Computed values

| Compound | System | Theory | Remark | Highest harmonic wavenumber of H [cm-1] | Bader charge of H [e] |
|---|---|---|---|---|---|
| interstitial H in amorphous In2O3 (in cells of 150 atoms) | charge -1, with H bonded to In at 1.87 Å, In at 2.00 Å, In at 2.45 Å, and 2.48 Å from the nearest O | DFT (r2SCAN) | a learned potential made the glass; this method's wavenumbers just missed their lab check | 1486 | -0.48 |